At the scalar-relativistic r2SCAN level, a free pair of neutral strontium and silver atoms (lowest electronic state found, the interaction energy over the bare nuclei's repulsion) (remark: not checked against measurements) shows a screening function at an interatomic distance of 0.7 Å of 0.0243, a screening function at an interatomic distance of 0.8 Å of 0.0168, a screening function at an interatomic distance of 0.9 Å of 0.0114, a screening function at an interatomic distance of 1 Å of 0.00782, a screening function at an interatomic distance of 1.1 Å of 0.00545 and a screening function at an interatomic distance of 1.2 Å of 0.00384.
At the scalar-relativistic r2SCAN level, a free pair of neutral rubidium and lead atoms (lowest electronic state found, the interaction energy over the bare nuclei's repulsion) (remark: not checked against measurements; lacks spin-orbit coupling, which matters here) shows a screening function at an interatomic distance of 1.1 Å of 0.00462, a screening function at an interatomic distance of 1.2 Å of 0.00340, a screening function at an interatomic distance of 1.3 Å of 0.00253, a screening function at an interatomic distance of 1.4 Å of 0.00189, a screening function at an interatomic distance of 1.5 Å of 0.00142 and a screening function at an interatomic distance of 1.6 Å of 0.00107.
At the scalar-relativistic r2SCAN level, a free pair of neutral neon and xenon atoms (lowest electronic state found, the interaction energy over the bare nuclei's repulsion) (remark: this method missed its lab check on noble gases' repulsion below 80 eV) shows a screening function at an interatomic distance of 1.8 Å of 0.00147, a screening function at an interatomic distance of 2 Å of 0.000863, a screening function at an interatomic distance of 2.2 Å of 0.000484, a screening function at an interatomic distance of 2.4 Å of 0.000260, a screening function at an interatomic distance of 2.6 Å of 0.000134 and a screening function at an interatomic distance of 2.8 Å of 6.43e-05.
According to scalar-relativistic r2SCAN, a free pair of neutral magnesium and lead atoms (lowest electronic state found, the interaction energy over the bare nuclei's repulsion) (remark: not checked against measurements) has a screening function at an interatomic distance of 0.25 Å of 0.164, a screening function at an interatomic distance of 0.3 Å of 0.127, a screening function at an interatomic distance of 0.35 Å of 0.100, a screening function at an interatomic distance of 0.4 Å of 0.0800, a screening function at an interatomic distance of 0.45 Å of 0.0645 and a screening function at an interatomic distance of 0.5 Å of 0.0522.
At the scalar-relativistic r2SCAN level, a free pair of neutral bromine and mercury atoms (lowest electronic state found, the interaction energy over the bare nuclei's repulsion) (remark: not checked against measurements) shows a screening function at an interatomic distance of 2.4 Å of -5.8e-05.
At the scalar-relativistic r2SCAN level, a free pair of neutral selenium and osmium atoms (lowest electronic state found, the interaction energy over the bare nuclei's repulsion) (remark: not checked against measurements; lacks spin-orbit coupling, which matters here) shows a screening function at an interatomic distance of 1.8 Å of -2.02e-05 and a screening function at an interatomic distance of 2 Å of -0.000179.
At the scalar-relativistic r2SCAN level, a free pair of neutral iron and selenium atoms (lowest electronic state found, the interaction energy over the bare nuclei's repulsion) (remark: not checked against measurements) shows a screening function at an interatomic distance of 2 Å of -0.000520.
According to scalar-relativistic r2SCAN, a free pair of neutral manganese and antimony atoms (lowest electronic state found, the interaction energy over the bare nuclei's repulsion) (remark: not checked against measurements) has a screening function at an interatomic distance of 1.3 Å of 0.00327, a screening function at an interatomic distance of 1.4 Å of 0.00227, a screening function at an interatomic distance of 1.5 Å of 0.00158, a screening function at an interatomic distance of 1.6 Å of 0.00108, a screening function at an interatomic distance of 1.8 Å of 0.000415 and a screening function at an interatomic distance of 2 Å of 5.76e-05.
According to scalar-relativistic r2SCAN, a free pair of neutral arsenic and osmium atoms (lowest electronic state found, the interaction energy over the bare nuclei's repulsion) (remark: not checked against measurements; lacks spin-orbit coupling, which matters here) has a screening function at an interatomic distance of 1.6 Å of 0.000319, a screening function at an interatomic distance of 1.8 Å of -3.8e-05 and a screening function at an interatomic distance of 2 Å of -0.000181.
According to scalar-relativistic r2SCAN, a free pair of neutral titanium and platinum atoms (lowest electronic state found, the interaction energy over the bare nuclei's repulsion) (remark: not checked against measurements; r2SCAN's free Ti atom has a configuration that isn't the lowest in CCSD(T); lacks spin-orbit coupling, which matters here) has a screening function at an interatomic distance of 1.6 Å of 0.000129, a screening function at an interatomic distance of 1.8 Å of -0.000227 and a screening function at an interatomic distance of 2 Å of -0.000379.
According to scalar-relativistic r2SCAN, a free pair of neutral copper and bismuth atoms (lowest electronic state found, the interaction energy over the bare nuclei's repulsion) (remark: not checked against measurements) has a screening function at an interatomic distance of 0.8 Å of 0.0120, a screening function at an interatomic distance of 0.9 Å of 0.00835 and a screening function at an interatomic distance of 1 Å of 0.00581.
According to scalar-relativistic r2SCAN, a free pair of neutral sulfur and indium atoms (lowest electronic state found, the interaction energy over the bare nuclei's repulsion) (remark: not checked against measurements) has a screening function at an interatomic distance of 0.25 Å of 0.184, a screening function at an interatomic distance of 0.3 Å of 0.148, a screening function at an interatomic distance of 0.35 Å of 0.119, a screening function at an interatomic distance of 0.4 Å of 0.0952, a screening function at an interatomic distance of 0.5 Å of 0.0636 and a screening function at an interatomic distance of 0.6 Å of 0.0448.
According to scalar-relativistic r2SCAN, a free pair of neutral titanium and tin atoms (lowest electronic state found, the interaction energy over the bare nuclei's repulsion) (remark: not checked against measurements; r2SCAN's free Ti atom has a configuration that isn't the lowest in CCSD(T)) has a screening function at an interatomic distance of 1.6 Å of 0.00134, a screening function at an interatomic distance of 1.8 Å of 0.000582, a screening function at an interatomic distance of 2 Å of 0.000157, a screening function at an interatomic distance of 2.2 Å of -9.59e-05 and a screening function at an interatomic distance of 2.4 Å of -0.000244.
At the scalar-relativistic r2SCAN level, an isolated pair of neutral Mn and Cu atoms (lowest electronic state found, the interaction energy over the bare nuclei's repulsion) (remark: not checked against measurements) shows a screening function at an interatomic distance of 0.25 Å of 0.187, a screening function at an interatomic distance of 0.3 Å of 0.145, a screening function at an interatomic distance of 0.35 Å of 0.115, a screening function at an interatomic distance of 0.4 Å of 0.0932, a screening function at an interatomic distance of 0.45 Å of 0.0721 and a screening function at an interatomic distance of 0.5 Å of 0.0560.
At the scalar-relativistic r2SCAN level, an isolated pair of neutral Co and Tc atoms (lowest electronic state found, the interaction energy over the bare nuclei's repulsion) (remark: not checked against measurements) shows a screening function at an interatomic distance of 0.25 Å of 0.175, a screening function at an interatomic distance of 0.3 Å of 0.135, a screening function at an interatomic distance of 0.35 Å of 0.106, a screening function at an interatomic distance of 0.4 Å of 0.0840, a screening function at an interatomic distance of 0.45 Å of 0.0673 and a screening function at an interatomic distance of 0.5 Å of 0.0547.
At the scalar-relativistic r2SCAN level, an isolated pair of neutral K and Rh atoms (lowest electronic state found, the interaction energy over the bare nuclei's repulsion) (remark: not checked against measurements) shows a screening function at an interatomic distance of 0.25 Å of 0.183, a screening function at an interatomic distance of 0.3 Å of 0.146, a screening function at an interatomic distance of 0.35 Å of 0.117, a screening function at an interatomic distance of 0.4 Å of 0.0927, a screening function at an interatomic distance of 0.45 Å of 0.0750 and a screening function at an interatomic distance of 0.5 Å of 0.0615.
According to scalar-relativistic r2SCAN, an isolated pair of neutral Sc and As atoms (lowest electronic state found, the interaction energy over the bare nuclei's repulsion) (remark: not checked against measurements) has a screening function at an interatomic distance of 0.6 Å of 0.0407, a screening function at an interatomic distance of 0.7 Å of 0.0287, a screening function at an interatomic distance of 0.8 Å of 0.0209, a screening function at an interatomic distance of 0.9 Å of 0.0153, a screening function at an interatomic distance of 1 Å of 0.0110 and a screening function at an interatomic distance of 1.1 Å of 0.00781.
At the scalar-relativistic r2SCAN level, a free pair of neutral lithium and lead atoms (lowest electronic state found, the interaction energy over the bare nuclei's repulsion) (remark: not checked against measurements) shows a screening function at an interatomic distance of 0.4 Å of 0.0900, a screening function at an interatomic distance of 0.45 Å of 0.0734, a screening function at an interatomic distance of 0.5 Å of 0.0607 and a screening function at an interatomic distance of 0.6 Å of 0.0429.
At the scalar-relativistic r2SCAN level, a free pair of neutral ruthenium and silver atoms (lowest electronic state found, the interaction energy over the bare nuclei's repulsion) (remark: not checked against measurements) shows a screening function at an interatomic distance of 2.4 Å of -0.000119.
At the scalar-relativistic r2SCAN level, a free pair of neutral oxygen and titanium atoms (lowest electronic state found, the interaction energy over the bare nuclei's repulsion) (remark: not checked against measurements; r2SCAN's free Ti atom has a configuration that isn't the lowest in CCSD(T)) shows a screening function at an interatomic distance of 1.3 Å of -0.00180 and a screening function at an interatomic distance of 1.4 Å of -0.00324.
At the scalar-relativistic r2SCAN level, a free pair of neutral krypton and strontium atoms (lowest electronic state found, the interaction energy over the bare nuclei's repulsion) (remark: not checked against measurements) shows a screening function at an interatomic distance of 0.7 Å of 0.0244, a screening function at an interatomic distance of 0.8 Å of 0.0176, a screening function at an interatomic distance of 0.9 Å of 0.0131, a screening function at an interatomic distance of 1 Å of 0.00997, a screening function at an interatomic distance of 1.1 Å of 0.00760 and a screening function at an interatomic distance of 1.2 Å of 0.00585.
At the scalar-relativistic r2SCAN level, a free pair of neutral fluorine and iridium atoms (lowest electronic state found, the interaction energy over the bare nuclei's repulsion) (remark: not checked against measurements; lacks spin-orbit coupling, which matters here) shows a screening function at an interatomic distance of 1.4 Å of 0.000261, a screening function at an interatomic distance of 1.5 Å of -0.000210 and a screening function at an interatomic distance of 1.6 Å of -0.000492.
According to scalar-relativistic r2SCAN, a free pair of neutral copper and yttrium atoms (lowest electronic state found, the interaction energy over the bare nuclei's repulsion) (remark: not checked against measurements) has a screening function at an interatomic distance of 2 Å of -5.95e-05 and a screening function at an interatomic distance of 2.2 Å of -0.000215.
According to scalar-relativistic r2SCAN, a free pair of neutral tungsten and bismuth atoms (lowest electronic state found, the interaction energy over the bare nuclei's repulsion) (remark: not checked against measurements; lacks spin-orbit coupling, which matters here) has a screening function at an interatomic distance of 2 Å of 6.41e-05, a screening function at an interatomic distance of 2.2 Å of -1.96e-05 and a screening function at an interatomic distance of 2.4 Å of -5.61e-05.
According to scalar-relativistic r2SCAN, a free pair of neutral neon and barium atoms (lowest electronic state found, the interaction energy over the bare nuclei's repulsion) (remark: not checked against measurements) has a screening function at an interatomic distance of 3.25 Å of 3.92e-05 and a screening function at an interatomic distance of 3.5 Å of 3.3e-05.
At the scalar-relativistic r2SCAN level, a free pair of neutral silicon and xenon atoms (lowest electronic state found, the interaction energy over the bare nuclei's repulsion) (remark: not checked against measurements) shows a screening function at an interatomic distance of 0.6 Å of 0.0463, a screening function at an interatomic distance of 0.7 Å of 0.0331, a screening function at an interatomic distance of 0.8 Å of 0.0237, a screening function at an interatomic distance of 0.9 Å of 0.0175, a screening function at an interatomic distance of 1 Å of 0.0134 and a screening function at an interatomic distance of 1.1 Å of 0.0103.
According to scalar-relativistic r2SCAN, a free pair of neutral rhodium and lead atoms (lowest electronic state found, the interaction energy over the bare nuclei's repulsion) (remark: not checked against measurements; lacks spin-orbit coupling, which matters here) has a screening function at an interatomic distance of 1.1 Å of 0.00412, a screening function at an interatomic distance of 1.2 Å of 0.00293, a screening function at an interatomic distance of 1.3 Å of 0.00207, a screening function at an interatomic distance of 1.4 Å of 0.00144, a screening function at an interatomic distance of 1.5 Å of 0.000968 and a screening function at an interatomic distance of 1.6 Å of 0.000628.
At the scalar-relativistic r2SCAN level, a free pair of neutral rhodium and tellurium atoms (lowest electronic state found, the interaction energy over the bare nuclei's repulsion) (remark: not checked against measurements) shows a screening function at an interatomic distance of 0.35 Å of 0.0922, a screening function at an interatomic distance of 0.4 Å of 0.0727, a screening function at an interatomic distance of 0.45 Å of 0.0592, a screening function at an interatomic distance of 0.5 Å of 0.0489, a screening function at an interatomic distance of 0.6 Å of 0.0335 and a screening function at an interatomic distance of 0.7 Å of 0.0225.
At the scalar-relativistic r2SCAN level, a free pair of neutral bromine and cadmium atoms (lowest electronic state found, the interaction energy over the bare nuclei's repulsion) (remark: not checked against measurements) shows a screening function at an interatomic distance of 2.2 Å of -0.000122 and a screening function at an interatomic distance of 2.4 Å of -0.000183.
At the scalar-relativistic r2SCAN level, a free pair of neutral nickel and tungsten atoms (lowest electronic state found, the interaction energy over the bare nuclei's repulsion) (remark: not checked against measurements) shows a screening function at an interatomic distance of 0.35 Å of 0.0867, a screening function at an interatomic distance of 0.4 Å of 0.0667, a screening function at an interatomic distance of 0.45 Å of 0.0522, a screening function at an interatomic distance of 0.5 Å of 0.0416, a screening function at an interatomic distance of 0.6 Å of 0.0266 and a screening function at an interatomic distance of 0.7 Å of 0.0168.
At the scalar-relativistic r2SCAN level, a free pair of neutral boron and xenon atoms (lowest electronic state found, the interaction energy over the bare nuclei's repulsion) (remark: not checked against measurements) shows a screening function at an interatomic distance of 0.15 Å of 0.343, a screening function at an interatomic distance of 0.2 Å of 0.268, a screening function at an interatomic distance of 0.25 Å of 0.209, a screening function at an interatomic distance of 0.3 Å of 0.166, a screening function at an interatomic distance of 0.35 Å of 0.135 and a screening function at an interatomic distance of 0.4 Å of 0.112.
At the scalar-relativistic r2SCAN level, a free pair of neutral chlorine and technetium atoms (lowest electronic state found, the interaction energy over the bare nuclei's repulsion) (remark: not checked against measurements) shows a screening function at an interatomic distance of 0.25 Å of 0.188, a screening function at an interatomic distance of 0.3 Å of 0.149, a screening function at an interatomic distance of 0.35 Å of 0.121, a screening function at an interatomic distance of 0.4 Å of 0.0967, a screening function at an interatomic distance of 0.45 Å of 0.0776 and a screening function at an interatomic distance of 0.5 Å of 0.0633.